First-principles data

Calculations on the decomposition of adsorbed cyclo[CH₂CH₂CH₂CH₂CH] into the adsorbates cyclo[CH₂CH₂CH₂CHCH] and H on ScSi(010) terminated by Sc and Si (unit cell with c < a < b) with RPBE//rev-vdW-DF2 (remark: the program warned about an electronic state) yield a forward activation barrier from the adsorbed reactant of 0.69 eV. Calculations on the reaction Mo(N(CH3)2)4* → Mo(N(CH3)2)3* + N(CH3)2* on Si-terminated tetragonal MoSi2(112) with RPBE//rev-vdW-DF2 (remark: the path may rise further; the barrier may be too low, as DFT didn't follow the whole path; only an estimate, as no saddle converged; the reactant is unbound in this method, so this means little) yield a forward activation barrier from the adsorbed reactant of 0.70 eV. With optB88-vdW//rev-vdW-DF2, we obtain for the reaction Ta(N(CH3)2)3(NH2)* → Ta(N(CH3)2)3(NH)* + H* on N-terminated ε-TaN(10-11) (remark: the same calculation in rev-vdW-DF2 missed its lab check) a forward activation barrier from the adsorbed reactant of 0.89 eV. Calculations on the reaction HMe-amd* → Me-amd* + H* on Si-terminated NiSi2(111) (HMe-amd: N,N'-dimethylacetamidine, Me-amd: N,N'-dimethylacetamidinate) with optB88-vdW//rev-vdW-DF2 (remark: the same calculation in rev-vdW-DF2 missed its lab check) yield a forward activation barrier from the adsorbed reactant of 0.72 eV and an E_TS relative to the gas-phase reactant of -0.77 eV. With RPBE//rev-vdW-DF2, we obtain for the reaction SiCl2N(CH3)2* → SiClN(CH3)2* + Cl* on Si-terminated CoSi2(111) a forward activation barrier from the adsorbed reactant of 0.57 eV. Calculations on the elementary step RuO₃* + * → RuO₂* + O* on Ru(10-11) with optB88-vdW//rev-vdW-DF2 (remark: the same calculation in rev-vdW-DF2 missed its lab check) yield a forward activation barrier from the adsorbed reactant of 0.10 eV and an E_TS relative to the gas-phase reactant of -5.47 eV. Calculations on SiH₂CH₃* → CH₃* + SiH₂* on Si-terminated C54-TiSi₂(111) with r2SCAN+rVV10//rev-vdW-DF2 (remark: the same calculation in rev-vdW-DF2 missed its lab check) yield a forward activation barrier from the adsorbed reactant of 0.92 eV. With optB88-vdW//rev-vdW-DF2, we obtain for the elementary step N₂O* + * → NO* + N* on Ni(111) (remark: the same calculation in rev-vdW-DF2 missed its lab check) a forward activation barrier from the adsorbed reactant of 0.37 eV and an E_TS relative to the gas-phase reactant of -0.24 eV. With optB88-vdW//rev-vdW-DF2, we obtain for the conversion of Ti(CH₃CH(CH₂)CH₃)I3 to Ti(CH₃C(CH₂)CH₃)I3 + H (all species adsorbed) on the Al termination of Al₃Ti(110) (remark: the same calculation in rev-vdW-DF2 missed its lab check; further bonds break past the saddle) a forward activation barrier from the adsorbed reactant of 1.22 eV. Calculations on the reaction AlHF2* → AlHF* + F* on Al/Rh-terminated RhAl(110) with r2SCAN+rVV10//rev-vdW-DF2 (remark: the same calculation in rev-vdW-DF2 missed its lab check) yield a forward activation barrier from the adsorbed reactant of 1.09 eV and an E_TS relative to the gas-phase reactant of -1.94 eV. Calculations on *SiCl₂OCH₃ → *CH₃O + *SiCl₂ on the Si-terminated (10-12) facet of NbSi₂ with optB88-vdW//rev-vdW-DF2 (remark: the same calculation in rev-vdW-DF2 missed its lab check) yield a forward activation barrier from the adsorbed reactant of 0.48 eV. With RPBE//rev-vdW-DF2, we obtain for CHCHCHCHCHCH(ads) → CHCHCHCH(ads) + C₂H₂(ads) on Mo(110) a forward activation barrier from the adsorbed reactant of 0.50 eV. Calculations on PO* dissociation to O* and P* on the Co/Si-terminated CoSi(100) surface with RPBE//rev-vdW-DF2 yield a forward activation barrier from the adsorbed reactant of 0.23 eV. With RPBE//rev-vdW-DF2, we obtain for CH₃NCH* -> CH₃NC* + H* on RhSi(011) with the MnP structure, Si-terminated, in the b < a < c setting a forward activation barrier from the adsorbed reactant of 1.29 eV. With r2SCAN+rVV10//rev-vdW-DF2, we obtain for the reaction CH3CCHCCH3* → CH3CCHCCH2* + H* on Al-terminated RuAl(100) (remark: the same calculation in rev-vdW-DF2 missed its lab check) a forward activation barrier from the adsorbed reactant of 1.39 eV. Calculations on the reaction Al(N(CH3)2)(iPr-amd)* → Al(iPr-amd)* + N(CH3)2* on Al-terminated θ-CuAl2(001) (iPr-amd: N,N'-diisopropylacetamidinate) with optB88-vdW//rev-vdW-DF2 (remark: the same calculation in rev-vdW-DF2 missed its lab check) yield a forward activation barrier from the adsorbed reactant of 1.05 eV.